SnSi7C8 (P3m1), -1% uniaxial strain along [0001] / GFN1-xTB (tight binding) / strain energy per atom 1.495 meV/atom / uniaxial tensile stress (negative in compression) -4.175 GPa